## La2Sn2O7 pyrochlore, Sn(3d5/2) photoemission peak
HSE06 results
binding energy from the valence band top: 480.68 eV

## Ba2CuWO6 (I4/mmm), at 300 K
r2SCAN results
lattice thermal conductivity within one 100 nm grain (a): 4.5 W/(m K)
lattice thermal conductivity within one 100 nm grain (b): 4.5 W/(m K)
lattice thermal conductivity within one 100 nm grain (c): 2.6 W/(m K)

## ilmenite-type MnSnO3
r2SCAN+U results
percent change of axes for 1 percent of volume (a): 0.24
percent change of axes for 1 percent of volume (c): 0.52

## AlOF (Pnma), at 300 K
r2SCAN results
frequency below which heat is carried in 100 nm grains (50%): 134 cm-1
frequency below which heat is carried in 100 nm grains (90%): 443 cm-1

## CuMgP2O7 (P-1), at 300 K
r2SCAN results
frequency below which heat is carried in 100 nm grains (50%): 95 cm-1
frequency below which heat is carried in 100 nm grains (90%): 274 cm-1

## Ba3In2WO9 (P-3m1), mobile electrons
r2SCAN+SOC results
Seebeck coefficient at 300 K (doping 1e+18 per cm³): -767 μV/K
Seebeck coefficient at 300 K (doping 1e+19 per cm³): -568 μV/K
Seebeck coefficient at 300 K (doping 1e+20 per cm³): -370 μV/K
Seebeck coefficient at 300 K (doping 1e+21 per cm³): -171 μV/K

## MgNiF4 (I4_1md)
HSE06 results
electronic permittivity: 2.17
refractive index: 1.47
birefringence: 0.021
reflectance below the gap: 0.037
electronic polarisability: 4.42 Å³ per formula unit

## Ba2SiN2 (Cmce)
r2SCAN+SOC results
remark: The undoped crystal's own electrons and holes change the coefficient by 10 μV/K or more up to 10²⁰ per cm³ at 300 K, up to 10²⁰ at 600 K and up to 10²¹ at 900 K, and the second set's often at heavier doping and lower temperature too. Those values, of which some even have their sign reversed, hang on the overlap, and on giving electrons and holes the same relaxation time. r2SCAN can close a real gap
undoped conductivity over relaxation time (c, 300 K): 5.8 ×10¹⁸ per Ω m s
undoped conductivity over relaxation time (c, 600 K): 9.7 ×10¹⁸ per Ω m s
undoped conductivity over relaxation time (c, 900 K): 12 ×10¹⁸ per Ω m s